[LAK on r²SCAN geometries] amorphous InGaZnO4 of low density (5.24 g/cm³), O atom (bonded to 2 In and 1 Ga; 2.67 Å from the defect) at an O vacancy (charge +2; the missing O was bonded to 1 Ga and 3 Zn; nearest metals Zn at 1.8 Å, Ga at 2.0 Å, Zn at 2.8 Å, Zn at 2.8 Å and In at 3.5 Å) (remark: such values missed their lab check; a learned potential made the glass; includes a lasting rearrangement of the glass): ¹⁷O quadrupole coupling constant (C_Q) = 5.00 MHz
[LAK on r²SCAN geometries] amorphous multicomponent oxide with In, Ga and Zn cations in a mole ratio of 1:2:1, O atom (bonded to 3 In at 2.06 to 2.11 Å), quenched, defect-free, sample ID 1 (remark: such values missed their lab check; a learned potential made the glass): ¹⁷O quadrupole coupling constant (C_Q) = 5.36 MHz
[HSE06 on r²SCAN geometries] amorphous multicomponent oxide with In, Ga and Zn cations in a mole ratio of 1:1:2, O atom (bonded to 1 Ga and 2 Zn; 2.85 Å from the defect) at an O vacancy holding two H (charge +2; as one H on metal and a hydroxyl; the missing O was bonded to 1 In and 3 Zn; nearest metals Zn at 2.0 Å, Zn at 2.0 Å, In at 2.1 Å, Zn at 2.4 Å and Zn at 3.6 Å) (remark: such values missed their lab check; a learned potential made the glass): ¹⁷O quadrupole coupling constant (C_Q) = 5.56 MHz
[r²SCAN with semicore states] amorphous In2O3, O atom (bonded to 4 In at 2.11 to 2.36 Å), defect-free, quenched sample 4 (remark: such values missed their lab check; a learned potential made the glass): ¹⁷O quadrupole coupling constant (C_Q) = -1.85 MHz
[HSE06 on r²SCAN geometries] amorphous multicomponent oxide with In, Ga and Zn cations in a mole ratio of 1:1:4, O atom (bonded to 4 Zn; 3.90 Å from the defect) at interstitial H (charge +1; as a hydroxyl; nearest metals Zn at 2.3 Å, Zn at 2.4 Å, Zn at 2.5 Å, Zn at 2.6 Å and In at 2.7 Å) (remark: such values missed their lab check; a learned potential made the glass): ¹⁷O quadrupole coupling constant (C_Q) = 1.22 MHz
[HSE06 on r²SCAN geometries] amorphous multicomponent oxide with In, Ga and Zn cations in a mole ratio of 1:3:2, O atom (bonded to 1 In and 2 Ga; to 2 Ga and 1 Zn without the defect; 2.91 Å from the defect) at an O vacancy holding one H (charge +1; as H on metal; the missing O was bonded to 2 Ga and 1 Zn; nearest metals Ga at 2.0 Å, Ga at 2.0 Å, Zn at 2.9 Å, Ga at 3.2 Å and Ga at 3.3 Å) (remark: such values missed their lab check; a learned potential made the glass): ¹⁷O quadrupole coupling constant (C_Q) = 5.52 MHz
[r²SCAN] amorphous In-Ga oxide (In:Ga = 1:2), O atom (bonded to 2 In and 1 Ga; 3.94 Å from the defect) at interstitial H (charge -1; as H on metal; nearest metals In at 1.8 Å, Ga at 2.1 Å, Ga at 3.1 Å, Ga at 3.4 Å and Ga at 3.7 Å) (remark: such values missed their lab check; a learned potential made the glass; usually not the lowest form at this charge): ¹⁷O quadrupole coupling constant (C_Q) = 5.63 MHz, EFG tensor asymmetry = 0.18
[LAK on r²SCAN geometries] amorphous In-Ga-Zn oxide (In:Ga:Zn = 2:2:1), O atom (bonded to 2 In and 1 Ga; 2.97 Å from the defect) (the higher in coupling of 2 such) at interstitial H (charge -1; as H on metal; nearest metals In at 1.9 Å, In at 2.0 Å, In at 2.8 Å, In at 3.1 Å and In at 3.4 Å) (remark: such values missed their lab check; a learned potential made the glass; usually not the lowest form at this charge): ¹⁷O quadrupole coupling constant (C_Q) = 4.93 MHz
[LAK on r²SCAN geometries] Ga₂O₃ (amorphous), O atom (neighbours Ga at 1.82 Å (which has 4 O), Ga at 1.92 Å (5 O), Ga at 1.98 Å (4 O); 2.71 Å from the defect) at an O vacancy holding one H (charge +1; as H on metal; the missing O was bonded to 3 Ga; nearest metals Ga at 1.8 Å, Ga at 2.0 Å, Ga at 2.9 Å, Ga at 3.0 Å and Ga at 3.4 Å) (remark: such values missed their lab check; a learned potential made the glass): ¹⁷O quadrupole coupling constant (C_Q) = 5.32 MHz, EFG tensor asymmetry = 0.80
[r²SCAN with semicore states] amorphous In-Ga-Zn oxide (In:Ga:Zn = 3:1:1), O atom (bonded to 3 In and 1 Zn at 2.10 to 2.24 Å), defect-free, quenched sample 3 (remark: such values missed their lab check; a learned potential made the glass): ¹⁷O quadrupole coupling constant (C_Q) = 2.88 MHz
[r²SCAN] amorphous multicomponent oxide with In, Ga and Zn cations in a mole ratio of 1:4:1, O atom (bonded to 1 In and 2 Ga; 3.64 Å from the defect) at interstitial H (charge +1; as a hydroxyl; nearest metals Ga at 2.4 Å, Ga at 2.6 Å, In at 2.6 Å, Ga at 2.8 Å and Ga at 2.9 Å) (remark: such values missed their lab check; a learned potential made the glass; includes a lasting rearrangement of the glass): ¹⁷O quadrupole coupling constant (C_Q) = 6.87 MHz, EFG tensor asymmetry = 0.22
[HSE06 on r²SCAN geometries] amorphous In-Ga-Zn oxide (In:Ga:Zn = 5:1:6), O atom (bonded to 1 Ga and 2 Zn; 3.26 Å from the defect) at interstitial H (charge -1; as H on metal; nearest metals Zn at 1.7 Å, Zn at 1.7 Å, Zn at 1.8 Å, In at 2.9 Å and Zn at 3.3 Å) (remark: such values missed their lab check; a learned potential made the glass; usually not the lowest form at this charge; includes a lasting rearrangement of the glass; the sign means little, as η is near 1): ¹⁷O quadrupole coupling constant (C_Q) = -2.91 MHz
[HSE06 on r²SCAN geometries] amorphous InZnO_x (In/Zn = 1/1), O atom (bonded to 4 In at 2.16 to 2.31 Å), quenched, defect-free, sample ID 3 (remark: such values missed their lab check; a learned potential made the glass): ¹⁷O quadrupole coupling constant (C_Q) = 1.68 MHz
[LAK on r²SCAN geometries] amorphous InGaO_x (In/Ga = 1/5), O atom (bonded to 1 In and 2 Ga; 2.95 Å from the defect) (the higher in coupling of 2 such) at an O vacancy holding two H (charge 0; as two H on metals; the missing O was bonded to 3 Ga; nearest metals Ga at 2.0 Å, Ga at 2.0 Å, Ga at 2.5 Å, Ga at 3.2 Å and Ga at 3.6 Å) (remark: such values missed their lab check; a learned potential made the glass): ¹⁷O quadrupole coupling constant (C_Q) = 4.43 MHz
[r²SCAN] amorphous multicomponent oxide with In, Ga and Zn cations in a mole ratio of 2:1:3, O atom (bonded to 1 In and 3 Zn; 3.16 Å from the defect) at interstitial H (charge -1; as H on metal; nearest metals Zn at 1.6 Å, Zn at 1.7 Å, In at 2.9 Å, In at 3.1 Å and Zn at 3.3 Å) (remark: such values missed their lab check; a learned potential made the glass; usually not the lowest form at this charge): ¹⁷O quadrupole coupling constant (C_Q) = -1.49 MHz, EFG tensor asymmetry = 0.50
[r²SCAN] amorphous In-Zn oxide (In:Zn = 1:3), O atom (bonded to 1 In and 3 Zn at 1.96 to 2.13 Å) (the higher in coupling of 2 such), defect-free, quenched sample 4 (remark: such values missed their lab check; a learned potential made the glass): ¹⁷O quadrupole coupling constant (C_Q) = 2.74 MHz, EFG tensor asymmetry = 0.27
[r²SCAN with semicore states] amorphous multicomponent oxide with In, Ga and Zn cations in a mole ratio of 2:1:2, O atom (bonded to 1 Ga and 3 Zn at 1.81 to 2.07 Å), quenched, defect-free, sample ID 1 (remark: such values missed their lab check; a learned potential made the glass): ¹⁷O quadrupole coupling constant (C_Q) = 2.64 MHz
[HSE06 on r²SCAN geometries] amorphous Ga-Zn oxide (Ga:Zn = 5:1), O atom (bonded to 3 Ga; 3.48 Å from the defect) at an O vacancy holding two H (charge +2; as one H on metal and a hydroxyl; the missing O was bonded to 3 Ga; nearest metals Ga at 1.8 Å, Ga at 1.9 Å, Ga at 2.2 Å, Ga at 3.4 Å and Ga at 3.7 Å) (remark: such values missed their lab check; a learned potential made the glass): ¹⁷O quadrupole coupling constant (C_Q) = 3.62 MHz
[LAK on r²SCAN geometries] amorphous multicomponent oxide with In, Ga and Zn cations in a mole ratio of 3:1:2, O atom (bonded to 3 In at 2.04 to 2.16 Å), quenched, defect-free, sample ID 4 (remark: such values missed their lab check; a learned potential made the glass): ¹⁷O quadrupole coupling constant (C_Q) = 4.57 MHz
[HSE06 on r²SCAN geometries] amorphous GaZnO_x (Ga/Zn = 1/2), O atom (bonded to 1 Ga and 2 Zn at 1.81 to 1.94 Å) (the lower in coupling of 2 such), quenched, defect-free, sample ID 1 (remark: such values missed their lab check; a learned potential made the glass; the sign means little, as η is near 1): ¹⁷O quadrupole coupling constant (C_Q) = -4.37 MHz
[LAK on r²SCAN geometries] amorphous multicomponent oxide with In, Ga and Zn cations in a mole ratio of 2:1:1, O atom (bonded to 1 In, 1 Ga and 1 Zn; 2.43 Å from the defect) at interstitial H (charge -1; as a hydroxyl; nearest metals In at 2.6 Å, In at 2.7 Å, Zn at 2.8 Å, Ga at 2.8 Å and Zn at 3.2 Å) (remark: such values missed their lab check; a learned potential made the glass; it may ionize in a larger cell; metals trap two of the electrons, and in HSE06 such forms are almost never as stable as charge +1): ¹⁷O quadrupole coupling constant (C_Q) = 4.84 MHz
[HSE06 on r²SCAN geometries] amorphous GaZnO_x (Ga/Zn = 1/5), O atom (bonded to 1 Ga and 2 Zn; to 4 Zn without the defect; 2.65 Å from the defect) at an O vacancy holding two H (charge 0; as two H on metals; the missing O was bonded to 2 Ga and 1 Zn; nearest metals Ga at 1.7 Å, Zn at 1.9 Å, Ga at 2.9 Å, Zn at 3.4 Å and Zn at 3.6 Å) (remark: such values missed their lab check; a learned potential made the glass; includes a lasting rearrangement of the glass): ¹⁷O quadrupole coupling constant (C_Q) = 4.60 MHz
[HSE06 on r²SCAN geometries] amorphous InGaO_x (In/Ga = 3/1), O atom (bonded to 3 In at 2.03 to 2.10 Å), quenched, defect-free, sample ID 1 (remark: such values missed their lab check; a learned potential made the glass): ¹⁷O quadrupole coupling constant (C_Q) = 3.75 MHz
[r²SCAN with semicore states] amorphous multicomponent oxide with In, Ga and Zn cations in a mole ratio of 4:1:1, O atom (bonded to 2 In and 1 Zn at 1.92 to 2.04 Å), quenched, defect-free, sample ID 2 (remark: such values missed their lab check; a learned potential made the glass): ¹⁷O quadrupole coupling constant (C_Q) = 4.86 MHz
[r²SCAN] amorphous multicomponent oxide with In, Ga and Zn cations in a mole ratio of 4:2:3, O atom (bonded to 2 In and 2 Zn; 3.18 Å from the defect) at interstitial H (charge +1; as a hydroxyl; nearest metals Zn at 2.3 Å, In at 2.6 Å, In at 2.6 Å, Zn at 2.6 Å and In at 3.0 Å) (remark: such values missed their lab check; a learned potential made the glass; the structure isn't a minimum in HSE06; includes a lasting rearrangement of the glass): ¹⁷O quadrupole coupling constant (C_Q) = -2.70 MHz, EFG tensor asymmetry = 0.81
[HSE06 on r²SCAN geometries] amorphous multicomponent oxide with In, Ga and Zn cations in a mole ratio of 3:2:1, O atom (bonded to 1 In, 2 Ga and 1 Zn; 3.70 Å from the defect) at an O vacancy holding one H (charge -1; as H on metal; the missing O was bonded to 2 In and 1 Zn; nearest metals In at 2.0 Å, Zn at 2.3 Å, In at 2.5 Å, Ga at 2.8 Å and Ga at 3.4 Å) (remark: such values missed their lab check; a learned potential made the glass; it may ionize in a larger cell; metals trap two of the electrons, and in HSE06 such forms are almost never as stable as charge +1): ¹⁷O quadrupole coupling constant (C_Q) = 3.48 MHz